- non-crystalline SiO2 bearing 4.1 surface OH groups per nm², reaction O-H* + SiMe4 → O-SiMe3* + CH4 (first ligand exchange), cell area 1.45 nm²: transition-state theory on HSE06-D3(BJ)//r2SCAN+rVV10 (remark: r2SCAN+rVV10 missed its lab check on barriers; one patch of a glass that a learned potential made; the reference surface relaxed to a lower form) log10 of the rate constant of crossing the barrier in s⁻¹ (from the adsorbed state, 300 °C) -1.5, log10 of the rate constant of crossing the barrier in s⁻¹ (from the adsorbed state, 400 °C) 0.7